DFT-LDA predicts that a substitutional N impurity at the C site in tetragonal YC2 (space group I4/mmm) (1-in-16 replacement) (remark: doubtful: it includes the strain energy of another functional's geometry) has an energy of substitution of -1.79 eV. HSE06 hybrid DFT predicts that a substitutional Te impurity at the Se site in Ga2SSe2 (space group Imm2) (1-in-18 replacement) (remark: doubtful: it includes the strain energy of another functional's geometry) has an energy of substitution of 0.62 eV. r2SCAN meta-GGA gives a neutral Al vacancy (site 1 of 2) in In2GaAlSb4 (space group Pm) (32-atom cell) a calculated widest gap in the density of states around EF of 0.236 eV and a calculated occupied-unoccupied gap of 0.000 eV. rVV10 predicts that a freestanding sheet of TaSn2S6 (space group C2/m) (2 layers thick) has a density of states within about 0.2 eV of the Fermi energy of 0.221 states/eV per atom.